Computed values

r2SCAN+rVV10 run on isolated slab with 8 metal-atom layers built from bulk P42/nmc HfO2 in the (100) orientation, Miller indices referred to a 3.6 × 3.6 × 5.2 Å cell, 4 H2O adsorbed per 37 Å² surface cell on each side (remark: not checked against measurements; it may have no barrier to the lower form; only metastable) finished: formation energy relative to monoclinic P21/c bulk and gas-phase H2O at 0 K = -22.6 meV per cation, energy relative to the most stable structure found for this film = 13 meV per cation
PBEsol on r2SCAN+rVV10 geometries run on a free-standing (011) film of 8 cation layers cut from polar orthorhombic (Pca21) ZrO2, polar axis c, with 3 H2O taken up on each face and 1 × (H⁺ taken off on the positive face and H⁺ added on the negative face) per 38 Å² cell (remark: not checked against measurements) finished: formation energy relative to monoclinic P21/c bulk and gas-phase H2O at 0 K = -20.1 meV per cation
LDA on r2SCAN+rVV10 geometries run on isolated slab with 8 metal-atom layers built from bulk antipolar Pbca Hf0.5Zr0.5O2 in the (011) orientation, indices based on a 10.0 × 5.2 × 5.1 Å unit cell, layered Hf/Zr ordering, 6 adsorbed H2O per face, 73 Å² surface cell (remark: not checked against measurements) finished: formation energy relative to monoclinic P21/c bulk and gas-phase H2O at 0 K = -112.3 meV per cation, energy of the parent bulk crystal relative to the bulk monoclinic (P21/c) phase = 26.8 meV per cation